When vanadium ruthenium germanide (VRu3Ge2) (space group P4/mmm) is calculated with PET-OMat-S (machine-learned potential), the C44 is 67.69 GPa, the νH is 0.338, the isotropic aggregate VP is 5.628 km s⁻¹, the S-wave velocity of the polycrystalline material is 2.781 km s⁻¹ and the elastic Debye temperature θD is 386.9 K.

We ran r²SCAN-L on lanthanum rhodium phosphide (LaRhP) (space group P6_3/mmc) and found that its D(E) averaged from about 0.2 eV below to about 0.2 eV above EF is 0.875 states/eV per atom.

When Bi at the Te position in CdGa2Se2Te2 (space group C2) (1/10 substitution) is calculated with r²SCAN+D4, the net μ_spin per cell is 1 μ_B and the largest local spin magnetic moment μ_spin is 0.291 μ_B.

We ran LDA on Ag4Zn4Al3GaTe12 (space group P1) (remark: doubtful: it includes the strain energy of another functional's geometry) and found that its formation energy is -0.19 eV atom⁻¹.

We ran r2SCAN on neutral antisite Cd on the Te sublattice (site 4 of 4) in cadmium mercury telluride (CdHg3Te4) (space group R3m) (32-atom simulation cell) and found that its average displacement of first-nearest-neighbor atoms away from the defect site is -0.008 Å and its largest displacement of a host atom is 0.235 Å.

We ran r²SCAN+D3(BJ)-ATM on an isolated sheet of niobium tungsten tin sulfide (NbWSnS6) (space group Cm) (2 layers thick) and found that its WF is 5.88 eV.

We ran HISS on a (111)-oriented L12 MnPd3 surface (space group Pm-3m) (6.7 Å thick film) (remark: doubtful: it includes the strain energy of another functional's geometry) and found that its surface formation energy is 1.30 J/m2.

When CaNiSb2 (space group P4/nmm) is calculated with HSE03, the D(E) averaged from about 0.4 eV below to about 0.4 eV above EF is 0.451 states/eV per atom.

We ran HSE06 on Ge at the Ga position (site 2 of 4) in CdGa4P4S (space group Cm) (1/12 substitution) (remark: doubtful: it includes the strain energy of another functional's geometry) and found that its substitutional energy is 1.97 eV.

We ran HSE06 on a (11-20)-oriented KIBr2 surface (space group R-3m) (7.9 Å thick film) and found that its conduction band minimum below the vacuum level is 3.51 eV.

When a neutral native O interstitial in calcium magnesium oxide (CaMg3O4) (space group Pmmm) (pure-element reservoirs, 32-atom supercell) is calculated with PBEsol, the E_form is 0.70 eV.

When a neutral Ge vacancy (site 4 of 7) in SnGe7Si4 (space group Pm) (pure-element reservoirs, 24-atom supercell) is calculated with r2SCAN (remark: doubtful), the E_form is 2.89 eV.

When a (10-10)-oriented intermetallic La3Pd2CuAl3 surface (space group P-62m) (18.8 Å thick film) is calculated with HSE06, the D(E) averaged from about 0.2 eV below to about 0.2 eV above EF is 0.527 states/eV per atom.

When a neutral Al interstitial in YGa4Al (space group Pmma) (48-atom cell) is calculated with LDA, the D(E) averaged from about 0.4 eV below to about 0.4 eV above EF is 0.356 states/eV per atom.

We ran LDA on neutral antisite Zr on the Mg sublattice (next to 10 Mg and 2 Zr) in intermetallic CaMg14Zr (space group P-6m2) (32-atom simulation cell) and found that its D(E) averaged from about 0.4 eV below to about 0.4 eV above EF is 0.632 states/eV per atom.

When a neutral Pb vacancy (5-fold site) in lead zirconium titanium oxide (Pb2ZrTiO6) (space group Cm) (pure-element reservoirs, 40-atom supercell) is calculated with MS2 (remark: doubtful: it includes the strain energy of another functional's geometry), the E_form is 4.23 eV.

When neutral antisite S on the Pt sublattice in vanadium platinum sulfide (VPtS4) (space group C2/m) (pure-element reservoirs, 36-atom supercell) is calculated with HSE06+D3(BJ) (remark: doubtful: it includes the strain energy of another functional's geometry), the E_form is 2.00 eV.

When a (110)-oriented intermetallic Mn2CoAl surface (space group P4mm) (4.0 Å thick film) is calculated with BEEF-vdW (remark: doubtful), the spin polarization near EF is -46.69 %.

When a (100)-oriented intermetallic AgAl surface (space group P4/nmm) (7.1 Å thick film) is calculated with HSE06 (remark: doubtful: it includes the strain energy of another functional's geometry), the surface formation energy is 1.00 J/m2.

When a (10-10)-oriented hexagonal U3O8 surface (5.9 Å thick film) is calculated with HSE06, the largest local spin magnetic moment μ_spin is 0.871 μ_B.

When TaNbCu3Al3 (space group P4mm) is calculated with r²SCAN+SOC, the D(E) averaged from about 0.4 eV below to about 0.4 eV above EF is 0.516 states/eV per atom.

When a (010)-oriented surface of silver cadmium indium sulfide (AgCdInS3) (space group Cm) (6.1 Å thick film) is calculated with r2SCAN, the conduction band minimum below the vacuum level is 4.25 eV.

When Ge substituting for Si in SrPt2CuSi2 (space group P-3m1) (1 in 8) is calculated with HSE06, the substitutional energy is 0.28 eV.

When copper indium sulfide (Cu2InS3) (space group Cm) is calculated with PET-OMat-S (machine-learned potential), the volume per atom is 20.3 Å³/atom.